r²SCAN+rVV10 + harmonic transition-state theory on rescaled r²SCAN geometries and vibrations predicts that F migration by the interstitial mechanism in OsAl (Pm-3m) (remark: not checked against measurements; most of the impurity would be trapped at vacancies, so a measured diffusivity would be lower) has a log₁₀ D (D in m²/s) at 100 °C of -12.9, a log₁₀ D (D in m²/s) at 400 °C of -10.3, a log₁₀ D (D in m²/s) at 800 °C of -9.1, a diffusion Ea (local Arrhenius slope, 400 °C) of 0.43 eV and a log10 D0 (D0 in m²/s, T = 400 °C) of -7.1. r²SCAN + harmonic transition-state theory predicts that an additional O atom in a-TiSi (mean over cells, no tunneling) (remark: not checked against measurements; a site's energy may be too low, if the glass itself settled; a most stable site has a host atom moved to another place, and a lower one may have been missed; for H in metallic glasses such barriers are mostly above the measured ones; a learned potential made the glass; may be off by several orders of magnitude) has a log10 diffusivity (m²/s, 25 °C) of -40.9, a log10 diffusivity (m²/s, 100 °C) of -34.0 and a log10 diffusivity (m²/s, 400 °C) of -21.8. r²SCAN + harmonic transition-state theory gives carbon hopping between interstitial positions in ZrN (#225) (at rest C takes a site of N and pushes that atom out) (remark: not checked against measurements; most of the impurity would be trapped at vacancies, so a measured diffusivity would be lower) a log₁₀ D (D in m²/s) at 100 °C of -36.5, a log₁₀ D (D in m²/s) at 400 °C of -23.3, a log₁₀ D (D in m²/s) at 800 °C of -17.1, a diffusion Ea (local Arrhenius slope, 400 °C) of 2.19 eV and a log10 D0 (D0 in m²/s, T = 400 °C) of -6.8. RPBE + harmonic transition-state theory on rescaled r²SCAN geometries and vibrations gives nitrogen hopping between interstitial positions in Zr (#194) (in the slowest direction, nearly isotropic) (remark: the same calculation in r2SCAN missed its lab check on diffusivities) a log₁₀ D (D in m²/s) at 100 °C of -36.1, a log₁₀ D (D in m²/s) at 400 °C of -22.7, a log₁₀ D (D in m²/s) at 800 °C of -16.5, a diffusion Ea (local Arrhenius slope, 400 °C) of 2.22 eV and a log10 D0 (D0 in m²/s, T = 400 °C) of -6.0. RPBE + harmonic transition-state theory on rescaled r²SCAN geometries and vibrations gives P migration by the interstitial mechanism in RuAl (Pm-3m) (remark: not checked against measurements; most of the impurity would be trapped at vacancies, so a measured diffusivity would be lower) a log₁₀ D (D in m²/s) at 100 °C of -10.9, a log₁₀ D (D in m²/s) at 400 °C of -8.9, a log₁₀ D (D in m²/s) at 800 °C of -7.9, a diffusion Ea (local Arrhenius slope, 400 °C) of 0.34 eV and a log10 D0 (D0 in m²/s, T = 400 °C) of -6.4. PBEsol + harmonic transition-state theory on rescaled r²SCAN geometries and vibrations predicts that an additional N atom in a-Ru50Ta50 (mean over cells, no tunneling) (remark: not checked against measurements; for H in metallic glasses such barriers are mostly above the measured ones; a learned potential made the glass; may be off by several orders of magnitude) has a log10 diffusivity (m²/s, 25 °C) of -35.7, a log10 diffusivity (m²/s, 100 °C) of -29.8 and a log10 diffusivity (m²/s, 400 °C) of -19.5. r²SCAN + harmonic transition-state theory predicts that oxygen hopping between interstitial positions in CoSi (#198) (remark: not checked against measurements; most of the impurity would be trapped at vacancies, so a measured diffusivity would be lower) has a log₁₀ D (D in m²/s) at 100 °C of -21.0, a log₁₀ D (D in m²/s) at 400 °C of -14.6, a log₁₀ D (D in m²/s) at 800 °C of -11.6, a diffusion Ea (local Arrhenius slope, 400 °C) of 1.07 eV and a log10 D0 (D0 in m²/s, T = 400 °C) of -6.6. PBEsol + harmonic transition-state theory on rescaled r²SCAN geometries and vibrations predicts that hydrogen hopping between interstitial positions in WC (#187) (no tunneling, in the fastest direction, along [001]) (remark: not checked against measurements) has a log₁₀ D (D in m²/s) at 100 °C of -10.9, a log₁₀ D (D in m²/s) at 400 °C of -8.4, a log₁₀ D (D in m²/s) at 800 °C of -7.2, a diffusion Ea (local Arrhenius slope, 400 °C) of 0.42 eV and a log10 D0 (D0 in m²/s, T = 400 °C) of -5.3. r²SCAN+rVV10 + harmonic transition-state theory on rescaled r²SCAN geometries and vibrations gives H migration by the interstitial mechanism in V2AlC (P63/mmc) (no tunneling, in the fastest direction, within the (001) plane) (remark: not checked against measurements) a log₁₀ D (D in m²/s) at 100 °C of -12.8, a log₁₀ D (D in m²/s) at 400 °C of -9.9, a log₁₀ D (D in m²/s) at 800 °C of -8.6, a diffusion Ea (local Arrhenius slope, 400 °C) of 0.48 eV and a log10 D0 (D0 in m²/s, T = 400 °C) of -6.3. RPBE + harmonic transition-state theory on rescaled r²SCAN geometries and vibrations predicts that carbon hopping between interstitial positions in TiSi2 (#70) (with a the shortest axis and c the longest, in the slowest direction, along [001]) (remark: not checked against measurements; the barrier for three-dimensional diffusion is at rougher settings) has a log₁₀ D (D in m²/s) at 100 °C of -19.2, a log₁₀ D (D in m²/s) at 400 °C of -13.5, a log₁₀ D (D in m²/s) at 800 °C of -10.9, a diffusion Ea (local Arrhenius slope, 400 °C) of 0.94 eV and a log10 D0 (D0 in m²/s, T = 400 °C) of -6.5. r²SCAN + harmonic transition-state theory predicts that iodine hopping between interstitial positions in CuAl2 (#140) (on the way I takes a site of Al and pushes that atom out, in the fastest direction, along [001]) (remark: not checked against measurements; the small cell strains the interstitial, raising its energy; the small cell strains the saddle, raising its energy; the whole cell distorts at a saddle, so it may depend much on the cell's size; one saddle of the network is mostly a move of host atoms, with an assumed prefactor; most of the impurity would be trapped at vacancies, so a measured diffusivity would be lower) has a log₁₀ D (D in m²/s) at 100 °C of -15.8, a log₁₀ D (D in m²/s) at 400 °C of -12.1, a log₁₀ D (D in m²/s) at 800 °C of -10.3, a diffusion Ea (local Arrhenius slope, 400 °C) of 0.62 eV and a log10 D0 (D0 in m²/s, T = 400 °C) of -7.4. r²SCAN + harmonic transition-state theory predicts that oxygen hopping between interstitial positions in AuAl2 (#225) (remark: not checked against measurements) has a log₁₀ D (D in m²/s) at 100 °C of -11.0, a log₁₀ D (D in m²/s) at 400 °C of -9.3, a log₁₀ D (D in m²/s) at 800 °C of -8.5, a diffusion Ea (local Arrhenius slope, 400 °C) of 0.28 eV and a log10 D0 (D0 in m²/s, T = 400 °C) of -7.2. r²SCAN + harmonic transition-state theory gives C migration by the interstitial mechanism in TaN (P-6m2) (at rest C takes a site of N and pushes that atom out, in the fastest direction, within the (001) plane) (remark: not checked against measurements; a lower path may have been missed; most of the impurity would be trapped at vacancies, so a measured diffusivity would be lower) a log₁₀ D (D in m²/s) at 100 °C of -43.1, a log₁₀ D (D in m²/s) at 400 °C of -26.9, a log₁₀ D (D in m²/s) at 800 °C of -19.3, a diffusion Ea (local Arrhenius slope, 400 °C) of 2.70 eV and a log10 D0 (D0 in m²/s, T = 400 °C) of -6.7. r²SCAN+rVV10 + harmonic transition-state theory on rescaled r²SCAN geometries and vibrations predicts that hydrogen hopping between interstitial positions in W (#229) (no tunneling) (remark: the same calculation in r2SCAN missed its lab check on activation energies) has a log₁₀ D (D in m²/s) at 100 °C of -9.6, a log₁₀ D (D in m²/s) at 400 °C of -8.3, a log₁₀ D (D in m²/s) at 800 °C of -7.7, a diffusion Ea (local Arrhenius slope, 400 °C) of 0.22 eV and a log10 D0 (D0 in m²/s, T = 400 °C) of -6.7. r²SCAN+rVV10 + harmonic transition-state theory on rescaled r²SCAN geometries and vibrations predicts that chlorine hopping between interstitial positions in Ru (#194) (in the slowest direction, nearly isotropic) (remark: not checked against measurements; the small cell strains the interstitial, raising its energy; the small cell strains the saddle, raising its energy; most of the impurity would be trapped at vacancies, so a measured diffusivity would be lower) has a log₁₀ D (D in m²/s) at 100 °C of -18.6, a log₁₀ D (D in m²/s) at 400 °C of -13.2, a log₁₀ D (D in m²/s) at 800 °C of -10.7, a diffusion Ea (local Arrhenius slope, 400 °C) of 0.89 eV and a log10 D0 (D0 in m²/s, T = 400 °C) of -6.5. PBEsol + harmonic transition-state theory on rescaled r²SCAN geometries and vibrations predicts that carbon hopping between interstitial positions in IrSi (#62) (in the slowest direction, along [010]) (remark: not checked against measurements) has a log₁₀ D (D in m²/s) at 100 °C of -26.1, a log₁₀ D (D in m²/s) at 400 °C of -17.3, a log₁₀ D (D in m²/s) at 800 °C of -13.2, a diffusion Ea (local Arrhenius slope, 400 °C) of 1.46 eV and a log10 D0 (D0 in m²/s, T = 400 °C) of -6.3. PBEsol + harmonic transition-state theory on rescaled r²SCAN geometries and vibrations gives hydrogen hopping between interstitial positions in Nb2N (#162) (no tunneling, in the slowest direction, along [001]) (remark: not checked against measurements; reaching this path from the most stable site may cost more) a log₁₀ D (D in m²/s) at 100 °C of -20.7, a log₁₀ D (D in m²/s) at 400 °C of -14.1, a log₁₀ D (D in m²/s) at 800 °C of -11.1, a diffusion Ea (local Arrhenius slope, 400 °C) of 1.09 eV and a log10 D0 (D0 in m²/s, T = 400 °C) of -5.9. RPBE + harmonic transition-state theory on rescaled r²SCAN geometries and vibrations predicts that hydrogen hopping between interstitial positions in TiSi (#62) (no tunneling, in the slowest direction, along [001]) (remark: not checked against measurements) has a log₁₀ D (D in m²/s) at 100 °C of -17.0, a log₁₀ D (D in m²/s) at 400 °C of -12.1, a log₁₀ D (D in m²/s) at 800 °C of -9.8, a diffusion Ea (local Arrhenius slope, 400 °C) of 0.81 eV and a log10 D0 (D0 in m²/s, T = 400 °C) of -6.0. RPBE + harmonic transition-state theory on rescaled r²SCAN geometries and vibrations gives an extra O atom in amorphous Ru50Ta50 (mean over cells, no tunneling) (remark: not checked against measurements; for H in metallic glasses such barriers are mostly above the measured ones; a learned potential made the glass; may be off by several orders of magnitude) a log10 diffusivity (m²/s, 25 °C) of -32.7, a log10 diffusivity (m²/s, 100 °C) of -27.5 and a log10 diffusivity (m²/s, 400 °C) of -18.2. PBEsol + harmonic transition-state theory on rescaled r²SCAN geometries and vibrations predicts that fluorine hopping between interstitial positions in NiSi (#62) (on the way F takes a site of Si and pushes that atom out, in the slowest direction, along [100]) (remark: not checked against measurements; most of the impurity would be trapped at vacancies, so a measured diffusivity would be lower) has a log₁₀ D (D in m²/s) at 100 °C of -15.2, a log₁₀ D (D in m²/s) at 400 °C of -11.4, a log₁₀ D (D in m²/s) at 800 °C of -9.7, a diffusion Ea (local Arrhenius slope, 400 °C) of 0.63 eV and a log10 D0 (D0 in m²/s, T = 400 °C) of -6.7. r²SCAN + harmonic transition-state theory gives boron hopping between interstitial positions in TaC (#225) (remark: not checked against measurements; most of the impurity would be trapped at vacancies, so a measured diffusivity would be lower) a log₁₀ D (D in m²/s) at 100 °C of -24.3, a log₁₀ D (D in m²/s) at 400 °C of -16.5, a log₁₀ D (D in m²/s) at 800 °C of -12.9, a diffusion Ea (local Arrhenius slope, 400 °C) of 1.29 eV and a log10 D0 (D0 in m²/s, T = 400 °C) of -6.9. PBEsol + harmonic transition-state theory on rescaled r²SCAN geometries and vibrations predicts that fluorine hopping between interstitial positions in HfN (#225) (remark: not checked against measurements; most of the impurity would be trapped at vacancies, so a measured diffusivity would be lower) has a log₁₀ D (D in m²/s) at 100 °C of -32.3, a log₁₀ D (D in m²/s) at 400 °C of -20.7, a log₁₀ D (D in m²/s) at 800 °C of -15.2, a diffusion Ea (local Arrhenius slope, 400 °C) of 1.94 eV and a log10 D0 (D0 in m²/s, T = 400 °C) of -6.1. r²SCAN+rVV10 + harmonic transition-state theory on rescaled r²SCAN geometries and vibrations gives Cl migration by the interstitial mechanism in Ta2N (P-31m) (at rest Cl takes a site of N and pushes that atom out, in the fastest direction, within the (001) plane) (remark: not checked against measurements; the lowest interstitial has a host atom off its site, which may take a high barrier to reach; the small cell strains the saddle, raising its energy; most of the impurity would be trapped at vacancies, so a measured diffusivity would be lower; reaching this path from the most stable site may cost more) a log₁₀ D (D in m²/s) at 100 °C of -14.5, a log₁₀ D (D in m²/s) at 400 °C of -11.1, a log₁₀ D (D in m²/s) at 800 °C of -9.6, a diffusion Ea (local Arrhenius slope, 400 °C) of 0.56 eV and a log10 D0 (D0 in m²/s, T = 400 °C) of -7.0. PBEsol + harmonic transition-state theory on rescaled r²SCAN geometries and vibrations predicts that fluorine hopping between interstitial positions in Ni3Al (#221) (remark: not checked against measurements; run without spin, though r2SCAN would give the crystal moments; most of the impurity would be trapped at vacancies, so a measured diffusivity would be lower) has a log₁₀ D (D in m²/s) at 100 °C of -11.3, a log₁₀ D (D in m²/s) at 400 °C of -9.2, a log₁₀ D (D in m²/s) at 800 °C of -8.3, a diffusion Ea (local Arrhenius slope, 400 °C) of 0.33 eV and a log10 D0 (D0 in m²/s, T = 400 °C) of -6.7. r²SCAN + harmonic transition-state theory predicts that fluorine hopping between interstitial positions in RhAl (#221) (remark: not checked against measurements; most of the impurity would be trapped at vacancies, so a measured diffusivity would be lower) has a log₁₀ D (D in m²/s) at 100 °C of -15.0, a log₁₀ D (D in m²/s) at 400 °C of -11.2, a log₁₀ D (D in m²/s) at 800 °C of -9.4, a diffusion Ea (local Arrhenius slope, 400 °C) of 0.63 eV and a log10 D0 (D0 in m²/s, T = 400 °C) of -6.5. RPBE + harmonic transition-state theory on rescaled r²SCAN geometries and vibrations gives hydrogen hopping between interstitial positions in Mo2C (#60) (no tunneling, in the slowest direction, along [100]) (remark: not checked against measurements) a log₁₀ D (D in m²/s) at 100 °C of -20.7, a log₁₀ D (D in m²/s) at 400 °C of -14.1, a log₁₀ D (D in m²/s) at 800 °C of -11.2, a diffusion Ea (local Arrhenius slope, 400 °C) of 1.07 eV and a log10 D0 (D0 in m²/s, T = 400 °C) of -6.1. r²SCAN + harmonic transition-state theory gives hydrogen hopping between interstitial positions in TiAlN2 (#141) (no tunneling, in the slowest direction, along [001]) (remark: not checked against measurements; most of the impurity would be trapped at vacancies, so a measured diffusivity would be lower) a log₁₀ D (D in m²/s) at 100 °C of -11.6, a log₁₀ D (D in m²/s) at 400 °C of -9.1, a log₁₀ D (D in m²/s) at 800 °C of -8.1, a diffusion Ea (local Arrhenius slope, 400 °C) of 0.40 eV and a log10 D0 (D0 in m²/s, T = 400 °C) of -6.2. r²SCAN + harmonic transition-state theory predicts that oxygen hopping between interstitial positions in NbAl3 (#139) (in the slowest direction, along [001]) (remark: not checked against measurements) has a log₁₀ D (D in m²/s) at 100 °C of -24.6, a log₁₀ D (D in m²/s) at 400 °C of -16.3, a log₁₀ D (D in m²/s) at 800 °C of -12.5, a diffusion Ea (local Arrhenius slope, 400 °C) of 1.38 eV and a log10 D0 (D0 in m²/s, T = 400 °C) of -6.0. r²SCAN + harmonic transition-state theory gives Cl migration by the interstitial mechanism in RuSi (Pm-3m) (remark: not checked against measurements; the small cell strains the interstitial, raising its energy; the small cell strains the saddle, raising its energy; most of the impurity would be trapped at vacancies, so a measured diffusivity would be lower) a log₁₀ D (D in m²/s) at 100 °C of -17.5, a log₁₀ D (D in m²/s) at 400 °C of -12.7, a log₁₀ D (D in m²/s) at 800 °C of -10.4, a diffusion Ea (local Arrhenius slope, 400 °C) of 0.81 eV and a log10 D0 (D0 in m²/s, T = 400 °C) of -6.6. r²SCAN+rVV10 + harmonic transition-state theory on rescaled r²SCAN geometries and vibrations predicts that phosphorus hopping between interstitial positions in Mo (#229) (remark: not checked against measurements; the barrier differs much at the rougher settings that chose the path; most of the impurity would be trapped at vacancies, so a measured diffusivity would be lower) has a log₁₀ D (D in m²/s) at 100 °C of -11.8, a log₁₀ D (D in m²/s) at 400 °C of -9.8, a log₁₀ D (D in m²/s) at 800 °C of -8.9, a diffusion Ea (local Arrhenius slope, 400 °C) of 0.33 eV and a log10 D0 (D0 in m²/s, T = 400 °C) of -7.3. PBEsol + harmonic transition-state theory on rescaled r²SCAN geometries and vibrations gives hydrogen hopping between interstitial positions in Re (#194) (no tunneling, in the fastest direction, along [001]) (remark: the same calculation in r2SCAN missed its lab check on activation energies) a log₁₀ D (D in m²/s) at 100 °C of -14.7, a log₁₀ D (D in m²/s) at 400 °C of -10.9, a log₁₀ D (D in m²/s) at 800 °C of -9.2, a diffusion Ea (local Arrhenius slope, 400 °C) of 0.61 eV and a log10 D0 (D0 in m²/s, T = 400 °C) of -6.3. RPBE + harmonic transition-state theory on rescaled r²SCAN geometries and vibrations gives fluorine hopping between interstitial positions in Ta (#229) (remark: not checked against measurements) a log₁₀ D (D in m²/s) at 100 °C of -12.6, a log₁₀ D (D in m²/s) at 400 °C of -10.2, a log₁₀ D (D in m²/s) at 800 °C of -9.1, a diffusion Ea (local Arrhenius slope, 400 °C) of 0.39 eV and a log10 D0 (D0 in m²/s, T = 400 °C) of -7.3.